Simulation summary

crystal	symmetry	system	theory	remark	result
Fe5Co	P-3m1	Zn substituting for Co, 12.5% Zn	r2SCAN meta-GGA	-	density of states within about 0.4 eV of the Fermi level 0.994 states/eV per atom; spin polarisation near the Fermi level -73.37 %; net spin moment of the cell 123.8 μB; largest spin moment on one atom 2.892 μB
rock-salt CrN	-	gold-for-chromium substitution (Au_Cr), substitution level 1/16	r2SCAN+rVV10	not the ground state	density of states within about 0.4 eV of the Fermi level 0.414 states/eV per atom; spin polarisation near the Fermi level 67.63 %; net spin moment of the cell 43.87 μB; largest spin moment on one atom 2.671 μB
ScNiZn4	Pmma	Mn substituting for Sc, 1 in 4	r2SCAN meta-GGA	-	density of states within about 0.4 eV of the Fermi level 0.441 states/eV per atom; spin polarisation near the Fermi level -4.55 %; net spin moment of the cell 4.068 μB; largest spin moment on one atom 4.119 μB
CaMg6Cu6	C2/m	neutral Cu vacancy (site 1 of 2), 26-atom cell	r2SCAN meta-GGA	-	density of states within about 0.4 eV of the Fermi level 0.392 states/eV per atom
ScRu2RhGa4 intermetallic	R-3m, no. 166	aluminum-for-gallium substitution (Al_Ga) (next to 6 Ga, 3 Rh, 4 Ru and 1 Sc), substitution level 1/16	HSE12s	-	density of states within about 0.4 eV of the Fermi level 0.232 states/eV per atom
manganese iron boride Mn2FeB2	P4/mbm, no. 127	neutral manganese-site vacancy (V_Mn), calculated in a cell of 40 atoms	r2SCAN meta-GGA	-	density of states within about 0.4 eV of the Fermi level 0.504 states/eV per atom; spin polarisation near the Fermi level 26.55 %; net spin moment of the cell 49.93 μB; largest spin moment on one atom 2.512 μB
ordered CaPtSi0.5Ge2.5	Amm2, no. 38	-	r2SCAN meta-GGA	-	density of states within about 0.4 eV of the Fermi level 0.300 states/eV per atom
potassium copper sulfide KCu4S3	P4/mmm, no. 123	neutral native sulfur interstitial (S_i), calculated in a cell of 32 atoms	DFT-LDA	-	density of states within about 0.4 eV of the Fermi level 0.416 states/eV per atom
ZrZnInAl intermetallic	Pmmm, no. 47	-	DFT-LDA	-	density of states within about 0.4 eV of the Fermi level 0.289 states/eV per atom
scandium gold oxide Sc3AuO	I4/mcm, no. 140	neutral gold-site vacancy (V_Au), calculated in a cell of 30 atoms	HSE06 hybrid DFT	-	density of states within about 0.4 eV of the Fermi level 0.297 states/eV per atom
CrAu6In intermetallic	P4/mmm, no. 123	neutral chromium antisite on the indium site (Cr_In), calculated in a cell of 32 atoms	r2SCAN meta-GGA	not the ground state	density of states within about 0.4 eV of the Fermi level 0.361 states/eV per atom; spin polarisation near the Fermi level 3.61 %; net spin moment of the cell 21.72 μB; largest spin moment on one atom 4.064 μB
lanthanum platinum gallium silicide La2Pt3GaSi4	C222, no. 21	lutetium-for-lanthanum substitution (Lu_La), substitution level 1/6	r2SCAN+D3(BJ)-ATM	-	density of states within about 0.4 eV of the Fermi level 0.304 states/eV per atom
Sc2TiNbGe2	P-4m2	-	r2SCAN meta-GGA	-	density of states within about 0.4 eV of the Fermi level 0.685 states/eV per atom
MgCoPd6 intermetallic	P4/mmm, no. 123	-	PBEsol+SOC	-	density of states within about 0.4 eV of the Fermi level 1.114 states/eV per atom; largest spin moment on one atom 2.014 μB; largest orbital moment on one atom, in size 0.094 μB
zirconium cobalt silicide Zr2Co3Si4	Cmce, no. 64	-	HSE06 hybrid DFT	-	density of states within about 0.4 eV of the Fermi level 0.351 states/eV per atom
B1 ScN	-	-	HSE06 hybrid DFT	-	density of states within about 0.4 eV of the Fermi level 0.002 states/eV per atom
Ti2InN	P63/mmc	-	LDA+U	-	density of states within about 0.4 eV of the Fermi level 0.530 states/eV per atom
Ir2Rh3Co5 intermetallic	P3m1, no. 156	-	r2SCAN meta-GGA	-	density of states within about 0.4 eV of the Fermi level 1.004 states/eV per atom; spin polarisation near the Fermi level -16.98 %; largest spin moment on one atom 2.215 μB
Ni4CuAg intermetallic	P-1, no. 2	-	DFT (PBEsol)	-	density of states within about 0.4 eV of the Fermi level 1.458 states/eV per atom; spin polarisation near the Fermi level -48.24 %; largest spin moment on one atom 0.459 μB
PtPdAg14 intermetallic	Amm2, no. 38	-	HSE03	-	density of states within about 0.4 eV of the Fermi level 0.265 states/eV per atom
Y5ZrSb6	C2/m	neutral Sb vacancy (site 2 of 2), 36-atom cell	AM05	-	density of states within about 0.4 eV of the Fermi level 0.372 states/eV per atom
2H-TaS2	P63/mmc, no. 194	lead-for-tantalum substitution (Pb_Ta), substitution level 1/8	r2SCAN+D3(BJ)	doubtful: the cells may differ in a second way, such as a distortion that only some of them made, so their differences needn't come from the stated change	density of states within about 0.4 eV of the Fermi level 0.518 states/eV per atom
La2AgAu3Sn4 intermetallic	P-4m2, no. 115	neutral lanthanum-site vacancy (V_La), calculated in a cell of 30 atoms	HISS	-	density of states within about 0.4 eV of the Fermi level 0.319 states/eV per atom
titanium silicide Ti5Si4	P41212, no. 92	zirconium-for-titanium substitution (Zr_Ti) (14-fold site), substitution level 1/20	r2SCAN+SOC	-	density of states within about 0.4 eV of the Fermi level 0.594 states/eV per atom
Sc3Ru2In3 intermetallic	P-62m, no. 189	gallium-for-indium substitution (Ga_In), substitution level 1/9	r2SCAN meta-GGA	-	density of states within about 0.4 eV of the Fermi level 0.652 states/eV per atom
WAl4 intermetallic	Cm, no. 8	lead-for-aluminum substitution (Pb_Al) (site 4 of 7), substitution level 1/24	r2SCAN meta-GGA	-	density of states within about 0.4 eV of the Fermi level 0.239 states/eV per atom
lutetium tin oxide Lu5Sn3O	Fmmm, no. 69	-	DFT (PBEsol)	-	density of states within about 0.4 eV of the Fermi level 0.582 states/eV per atom
Sr2Zn4AlSn3 intermetallic	P-4m2, no. 115	-	SG4	-	density of states within about 0.4 eV of the Fermi level 0.249 states/eV per atom
Si3C4	Imm2, no. 44	-	BEEF-vdW	-	density of states within about 0.4 eV of the Fermi level 0.108 states/eV per atom
MgY2Pd3Al4 intermetallic	P-4m2, no. 115	copper-for-palladium substitution (Cu_Pd) (8-fold site), substitution level 1/12	HSE06 hybrid DFT	-	density of states within about 0.4 eV of the Fermi level 0.476 states/eV per atom
TaPt12Al3 intermetallic	P4/mmm, no. 123	neutral boron interstitial (B_i), calculated in a cell of 32 atoms	r2SCAN meta-GGA	-	density of states within about 0.4 eV of the Fermi level 0.308 states/eV per atom
yttrium scandium gallium carbide YSc2GaC	P4/mmm, no. 123	-	DFT (PBEsol)	-	density of states within about 0.4 eV of the Fermi level 0.417 states/eV per atom; shear modulus (Hill average) 79.67 GPa; Young's modulus (Hill average) 188.3 GPa; elastic constant C11 218.8 GPa; elastic constant C12 51.41 GPa; elastic constant C13 30.43 GPa